Relaxed structures from a DFT study of a Si vacancy near the interface of SiO2 on the polar faces of 4H-SiC (model 3)

They can include metastable forms and reference structures, such as a clean host or a free molecule. Learned potentials proposed many of the starting structures, and made any amorphous part.

A periodic cell (C182H16O124Si237, charge +1, net moment 1 μB), relaxed in HSE06:
559
Lattice="10.6704 11.089 0 -11.524 11.089 0 -0.2774 0.1456 26.3739" pbc="T T T"
C 4.112 4.493 0.608
C 3.268 7.485 0.595
C 3.686 15.581 0.61
C 2.843 18.572 0.591
C -0.972 3.014 0.741
C -5.593 9.643 0.688
C 5.503 9.647 0.688
C -3.496 11.876 0.685
C 7.602 11.879 0.678
C -6.499 12.614 0.711
C 4.598 12.616 0.712
C -1.399 14.101 0.742
C -4.395 14.852 0.683
C 6.705 14.857 0.681
C 0.033 0.054 0.755
C 1.951 2.183 0.757
C 1.148 5.221 0.756
C -1.807 5.971 0.799
C -4.791 6.71 0.774
C 6.306 6.71 0.769
C 0.33 8.174 0.804
C -2.588 8.977 0.823
C 8.508 8.979 0.824
C -8.69 10.412 0.839
C 2.409 10.413 0.846
C -0.392 11.142 0.763
C 1.526 13.271 0.76
C 0.722 16.309 0.756
C -2.232 17.056 0.802
C -0.097 19.261 0.801
Si -7.816 13.84 1.243
Si 3.282 13.84 1.247
Si 0.722 3.498 1.347
Si -2.254 4.245 1.328
Si 2.86 5.741 1.27
Si -6.092 7.94 1.309
Si 5.005 7.942 1.306
Si -6.915 10.884 1.288
Si 4.183 10.886 1.292
Si -1.756 12.352 1.287
Si 9.341 12.354 1.282
Si -4.791 13.116 1.317
Si 6.306 13.119 1.314
Si 0.295 14.586 1.349
Si -2.681 15.331 1.327
Si -5.683 16.07 1.305
Si 5.414 16.07 1.308
Si 2.434 16.829 1.27
Si -0.111 6.458 1.376
Si -3.075 7.205 1.359
Si 2.025 8.66 1.382
Si -0.873 9.446 1.418
Si -3.925 10.181 1.374
Si 7.171 10.184 1.372
Si -0.536 17.545 1.376
Si -3.5 18.293 1.355
Si 1.599 19.748 1.377
Si -1.299 20.535 1.414
Si -9.903 11.633 1.628
Si 1.194 11.634 1.634
C 0.743 3.5 3.239
C -2.247 4.239 3.223
C 2.88 5.731 3.183
C -3.086 7.216 3.243
C -6.093 7.942 3.206
C 5.005 7.942 3.203
C -3.934 10.162 3.247
C 7.163 10.164 3.244
C -6.932 10.888 3.204
C 4.165 10.889 3.206
C -1.798 12.364 3.21
C 9.299 12.366 3.207
C -4.8 13.111 3.206
C 6.297 13.113 3.204
C -7.806 13.851 3.171
C 3.291 13.851 3.173
C 0.317 14.588 3.24
C -2.673 15.326 3.221
C -5.67 16.069 3.197
C 5.426 16.07 3.2
C 2.455 16.821 3.183
C -3.511 18.306 3.237
C -0.103 6.46 3.26
C 2.036 8.666 3.269
C -0.925 9.426 3.295
C -0.527 17.55 3.259
C 1.611 19.757 3.266
C -1.349 20.517 3.291
C -9.913 11.634 3.419
C 1.184 11.633 3.424
Si 2.455 4.003 3.83
Si -3.527 5.476 3.841
Si 4.579 6.216 3.831
Si 6.719 8.434 3.848
Si 5.87 11.389 3.848
Si -3.088 13.599 3.84
Si 8.008 13.599 3.838
Si -6.091 14.345 3.82
Si 5.005 14.346 3.822
Si 2.028 15.093 3.832
Si -3.951 16.565 3.836
Si 4.152 17.306 3.835
Si 0.307 1.794 3.909
Si -0.537 4.737 3.864
Si 1.606 6.944 3.873
Si -1.376 7.696 3.886
Si -4.379 8.433 3.854
Si -7.358 9.171 3.865
Si 3.739 9.17 3.863
Si -2.222 10.652 3.879
Si 8.876 10.654 3.873
Si -5.226 11.387 3.85
Si -8.182 12.138 3.888
Si 2.914 12.139 3.891
Si -0.12 12.883 3.913
Si -0.962 15.826 3.863
Si 1.182 18.035 3.873
Si -1.8 18.787 3.881
Si 0.339 20.977 3.949
Si 0.763 9.886 3.951
C 2.459 4.002 5.736
C -3.524 5.477 5.738
C 4.584 6.218 5.729
C -4.379 8.43 5.749
C 6.72 8.431 5.741
C -5.225 11.384 5.745
C 5.871 11.385 5.743
C -3.088 13.602 5.738
C 8.006 13.602 5.738
C -6.084 14.346 5.721
C 5.012 14.348 5.723
C 2.034 15.093 5.736
C -3.945 16.567 5.731
C 4.158 17.31 5.734
C 0.318 1.79 5.791
C -0.529 4.74 5.76
C 1.608 6.951 5.766
C -1.38 7.695 5.778
C -7.359 9.177 5.762
C 3.736 9.175 5.758
C 0.757 9.902 5.824
C -2.232 10.647 5.773
C 8.867 10.65 5.766
C -8.196 12.137 5.776
C 2.9 12.136 5.777
C -0.108 12.878 5.792
C -0.951 15.832 5.756
C 1.185 18.046 5.767
C -1.803 18.788 5.771
C 0.334 20.995 5.824
Si -4.8 13.113 6.347
Si 6.292 13.112 6.347
Si -5.655 16.075 6.34
Si 5.434 16.076 6.349
Si 0.755 3.515 6.381
Si -2.239 4.245 6.353
Si 2.885 5.722 6.371
Si -0.097 6.465 6.39
Si -3.093 7.202 6.369
Si -6.085 7.941 6.376
Si 5.014 7.938 6.364
Si 2.038 8.671 6.407
Si -0.957 9.415 6.416
Si -3.945 10.15 6.376
Si 7.154 10.151 6.366
Si -6.926 10.896 6.385
Si 4.168 10.895 6.382
Si -9.913 11.646 6.406
Si 1.182 11.643 6.407
Si -1.812 12.374 6.385
Si 9.283 12.375 6.379
Si -7.784 13.864 6.367
Si 3.312 13.865 6.369
Si 0.331 14.606 6.385
Si -2.658 15.334 6.352
Si 2.459 16.814 6.376
Si -0.521 17.557 6.386
Si -3.515 18.292 6.36
Si 1.615 19.763 6.413
Si -1.381 20.508 6.41
C -2.232 4.25 8.239
C -4.8 13.11 8.23
C 6.29 13.109 8.232
C -2.645 15.34 8.234
C -5.652 16.078 8.224
C 5.431 16.08 8.237
C -3.504 18.297 8.243
C 0.757 3.514 8.278
C 2.883 5.724 8.267
C -0.089 6.471 8.287
C -3.087 7.205 8.255
C -6.089 7.943 8.269
C 5.013 7.936 8.251
C -9.06 8.685 8.306
C 2.033 8.673 8.296
C -0.954 9.416 8.309
C -3.945 10.142 8.267
C 7.157 10.144 8.255
C -6.936 10.899 8.27
C 4.159 10.89 8.265
C 1.179 11.641 8.303
C -9.918 11.653 8.309
C -1.806 12.368 8.261
C 9.287 12.372 8.258
C -7.79 13.865 8.253
C 3.305 13.863 8.251
C 0.339 14.604 8.274
C 2.456 16.819 8.268
C -0.512 17.57 8.277
C -1.376 20.516 8.302
Si -4.358 14.844 8.824
Si 6.719 14.844 8.828
Si -0.109 0.064 8.927
Si 2.041 2.293 8.917
Si -0.961 3.004 8.86
Si 4.168 4.494 8.868
Si 1.182 5.235 8.908
Si -1.804 5.981 8.876
Si -4.794 6.718 8.869
Si 6.316 6.717 8.852
Si 3.312 7.445 8.907
Si 0.33 8.194 8.946
Si -2.658 8.917 8.924
Si -5.658 9.668 8.898
Si 5.446 9.66 8.875
Si -8.636 10.412 8.924
Si 2.456 10.396 8.918
Si -0.534 11.144 8.931
Si -3.513 11.873 8.862
Si 7.579 11.874 8.856
Si -6.514 12.629 8.869
Si 4.571 12.624 8.867
Si 1.614 13.37 8.918
Si -1.372 14.092 8.87
Si 3.721 15.581 8.885
Si 0.755 16.331 8.911
Si -2.218 17.073 8.871
Si 2.879 18.533 8.925
Si -0.095 19.291 8.943
Si -3.078 20.009 8.91
C -0.961 2.997 10.749
C -3.95 3.758 10.692
C -4.788 6.726 10.749
C -3.517 11.862 10.734
C 7.574 11.867 10.733
C -1.365 14.078 10.747
C -4.343 14.847 10.685
C -5.191 17.814 10.727
C -0.116 0.081 10.842
C 1.183 5.227 10.837
C -1.785 5.983 10.763
C 3.31 7.439 10.81
C -2.648 8.907 10.84
C -5.671 9.675 10.794
C 5.446 9.654 10.758
C -8.645 10.431 10.826
C 2.451 10.388 10.818
C -0.54 11.145 10.842
C -6.523 12.639 10.753
C 4.559 12.619 10.752
C 1.619 13.37 10.827
C -7.349 15.59 10.751
C 3.71 15.581 10.779
C 0.751 16.334 10.811
C -2.195 17.08 10.755
C 2.869 18.533 10.835
C -3.064 20.004 10.822
C 2.043 2.316 10.858
C 0.338 8.197 10.871
C -0.087 19.311 10.863
Si -2.242 4.254 11.291
Si -5.238 4.996 11.297
Si -4.79 13.121 11.276
Si 6.282 13.112 11.271
Si -2.625 15.34 11.293
Si -5.619 16.084 11.282
Si 0.716 3.515 11.354
Si 2.914 5.709 11.426
Si -0.091 6.469 11.449
Si -3.083 7.164 11.434
Si -6.082 7.937 11.397
Si 5.037 7.923 11.369
Si -3.949 10.15 11.393
Si 7.155 10.143 11.371
Si -6.939 10.933 11.427
Si 4.166 10.884 11.384
Si 1.18 11.638 11.436
Si -9.922 11.67 11.436
Si -1.851 12.381 11.423
Si 9.231 12.384 11.424
Si -7.735 13.901 11.449
Si 0.318 14.604 11.407
Si -3.487 18.256 11.42
Si -9.046 8.714 11.489
Si 2.054 8.673 11.501
Si -0.949 9.43 11.514
Si 3.329 13.868 11.463
Si 2.442 16.8 11.475
Si -0.506 17.576 11.457
Si -1.376 20.536 11.502
C -2.234 4.255 13.117
C -5.264 5.005 13.111
C -4.781 13.106 13.086
C 6.267 13.09 13.081
C -2.578 15.353 13.11
C -5.598 16.098 13.093
O 0.392 3.457 13.158
C 5.057 7.895 13.24
C 7.143 10.126 13.244
C -6.082 7.921 13.271
C -3.967 10.129 13.267
C 4.181 10.867 13.268
C -6.95 10.997 13.34
C 1.185 11.651 13.318
C -9.941 11.78 13.318
C -1.897 12.387 13.348
C 0.297 14.606 13.287
C -3.469 18.217 13.344
C 2.982 5.587 13.357
C -0.044 6.412 13.36
C -3.074 7.109 13.363
C -9.017 8.768 13.42
C 9.174 12.418 13.378
C 3.363 13.87 13.443
C -7.705 14.058 13.44
C 2.435 16.784 13.436
C -0.474 17.595 13.376
C 2.093 8.637 13.458
C -0.937 9.434 13.476
C -1.368 20.581 13.459
C 2.966 4.139 13.671
Si 0.21 1.827 13.848
Si 4.717 6.157 13.833
Si -4.361 8.371 13.842
Si 6.763 8.367 13.821
Si 5.882 11.42 13.756
Si -5.2 11.463 13.791
Si -0.172 12.877 13.837
Si -3.205 13.758 13.844
Si -0.666 4.756 13.869
Si -3.596 5.28 13.871
Si -6.476 6.168 13.863
Si 2.931 12.105 13.91
Si 7.811 13.752 13.855
Si -5.797 14.436 13.887
Si 5.198 14.401 13.869
Si -0.985 15.86 13.881
Si -3.931 16.375 13.857
Si 1.681 6.864 14.046
Si -1.373 7.656 14.009
Si 3.865 9.137 13.961
Si -7.25 9.225 13.979
Si -10.297 10.037 14.037
Si -2.315 10.658 13.995
Si 8.766 10.67 13.987
Si -8.223 12.287 13.989
Si 1.966 15.01 14.038
Si 1.228 18.117 14.031
Si -1.791 18.794 14
Si 0.818 9.955 14.07
C -3.959 3.743 15.092
C -4.297 14.853 15.089
O 0.26 2.185 15.402
O 4.912 5.953 15.443
O 6.736 8.278 15.443
O 6.003 11.644 15.369
O -5.051 11.683 15.403
O -0.321 12.955 15.446
O -0.801 4.721 15.484
O -6.231 5.947 15.468
H -1.367 7.594 15.488
O -4.391 8.259 15.464
O 2.994 11.923 15.529
O -1.297 15.931 15.509
H -1.814 18.774 15.481
O 4.242 9.105 15.588
O -6.86 9.185 15.602
O -2.628 10.671 15.626
O 8.443 10.711 15.623
O -8.348 12.184 15.623
O 1.674 6.929 15.694
O 1.022 10.223 15.707
O -10.116 10.261 15.674
O 1.636 14.721 15.666
O 1.353 18.322 15.664
H -4.296 14.846 16.172
H 6.696 14.822 16.176
Si 7.08 11.11 16.442
Si 5.575 8.73 16.475
Si -5.54 8.759 16.49
Si -3.964 11.109 16.454
Si 0.6 13.735 16.513
Si 1.973 11.245 16.583
Si -9.283 11.313 16.63
Si -0.198 1.758 16.926
Si 4.809 6.024 17.046
Si -0.59 4.679 17.102
Si -0.993 15.981 17.097
Si 4.288 17.142 17.065
Si 1.849 6.429 17.235
Si 1.444 17.87 17.216
O 6.296 9.948 17.264
O -4.78 9.958 17.269
O 1.284 12.526 17.325
O 0.885 5.171 17.458
O 3.298 5.817 17.492
O -5.881 7.54 17.492
O 5.29 7.51 17.488
O -10.328 12.231 17.489
O -3.563 12.283 17.464
O 7.417 12.306 17.454
O -0.403 14.528 17.5
O 0.176 16.977 17.481
O 2.753 16.981 17.47
O -0.707 3.148 17.602
O 2.736 10.508 17.784
O -8.382 10.643 17.779
O -5.9 15.929 17.755
O 5.071 15.947 17.797
O -1.598 5.669 17.894
O -2.176 16.588 18.026
O 1.62 7.543 18.379
O 1.411 18.966 18.4
Si -3.87 12.739 18.961
Si 7.139 12.755 18.963
O -4.428 14.251 19.017
O 6.595 14.274 19.027
Si -5.738 15.179 19.179
Si 5.26 15.175 19.205
Si -1.505 6.277 19.411
Si 2.602 10.481 19.396
Si -8.507 10.566 19.398
Si -1.88 17.373 19.444
O -0.994 18.748 19.412
O -0.67 7.668 19.524
O 4.016 14.214 19.591
O -7.009 14.265 19.594
Si 0.879 8.123 19.71
O 1.199 9.717 19.741
O -4.953 11.758 19.67
O 6.066 11.772 19.679
Si 0.501 19.326 19.707
O -9.922 9.848 19.811
O 8.542 12.641 19.765
O -2.481 12.662 19.785
O -3.008 6.589 19.874
O -7.257 9.639 19.875
O 3.859 9.572 19.874
O -8.445 12.056 20.045
O -3.328 17.793 20.001
O 2.63 11.967 20.062
O -0.753 5.143 20.308
O -5.503 16.304 20.308
O -5.196 5.2 20.352
O -1.1 16.283 20.367
O -5.232 7.863 20.478
O 5.89 7.856 20.525
Si -4.363 6.53 20.744
Si 3.395 13.238 20.741
Si -7.642 13.287 20.734
Si -4.727 17.636 20.78
Si -6.323 8.943 21.002
Si 4.785 8.922 21.03
O 1.362 7.578 21.165
O 0.946 18.729 21.155
Si -5.22 11.685 21.277
Si 5.832 11.69 21.293
Si 8.621 12.735 21.374
Si -2.446 12.767 21.39
O -6.467 12.637 21.639
O -5.508 10.156 21.717
O 5.572 10.159 21.735
O 4.577 12.625 21.665
O 2.48 14.134 21.718
O -8.559 14.16 21.729
O -1.635 3.131 21.793
Si -0.74 4.466 21.779
O -2.093 14.271 21.807
Si -1.161 15.582 21.82
O -7.284 8.144 22.014
O 3.803 8.15 22.039
O -1.38 11.749 22.032
O 9.672 11.688 21.994
O -3.899 12.314 21.969
O 7.159 12.327 21.964
O 2.835 5.706 22.099
O 2.366 16.791 22.081
O -3.956 6.383 22.305
Si 2.478 7.273 22.3
Si 2.052 18.371 22.284
O 0.722 4.162 22.363
O 0.276 15.23 22.434
O -4.397 17.446 22.355
Si 2.318 4.26 22.601
Si 1.876 15.34 22.606
O -1.462 5.499 22.766
O -1.873 16.631 22.798
O -2.347 9.644 23.282
O 8.777 9.595 23.283
Si -2.843 5.987 23.398
Si -3.269 17.06 23.434
Si 9.501 11.032 23.453
Si -1.593 11.064 23.471
O 1.612 18.687 23.848
O 2.025 7.598 23.858
O -11.224 11.048 24.122
O -0.125 11.03 24.14
O 2.703 4.186 24.19
O 2.29 15.267 24.185
O -2.413 7.27 24.258
O -2.885 18.336 24.326
Si -3.021 8.727 24.431
Si -3.458 19.811 24.443
O -3.374 4.94 24.48
O 6.459 8.643 24.536
O -2.497 11.923 24.487
O 8.582 11.883 24.46
O -3.761 15.97 24.488
O -4.625 8.606 24.551
O -6.254 15.217 24.621
O 4.841 15.186 24.628
O -7.117 9.092 24.694
O 3.966 9.105 24.699
O -5.126 11.084 24.682
O 5.937 11.122 24.689
O -4.411 13.501 24.68
O 6.751 13.532 24.675
O 4.069 6.399 24.772
O 3.651 17.476 24.768
Si 3.904 4.815 25.108
Si -7.919 7.72 25.051
Si 3.169 7.729 25.057
Si 3.484 15.894 25.11
Si -5.699 9.659 25.209
Si 5.382 9.683 25.207
Si -3.936 12.074 25.207
Si 7.16 12.082 25.199
Si -4.777 14.955 25.203
Si 6.329 14.97 25.2
Si -10.704 11.489 25.576
Si 0.396 11.485 25.586
O 1.361 1.969 25.732
O 0.936 13.055 25.736
O -2.533 9.392 25.813
O 8.554 9.404 25.815
O -9.357 10.557 25.805
O 1.744 10.555 25.814
H -1.214 3.184 26.017
H 0.815 5.358 26.032
H 6.048 6.859 26.048
H -6.768 12.743 25.987
H 4.325 12.744 25.987
H -1.64 14.268 26.018
H 0.388 16.446 26.032
H -2.057 6.137 26.083
H -5.047 6.858 26.053
H 0.05 8.332 26.082
H -2.479 17.222 26.087
H -0.377 19.418 26.079
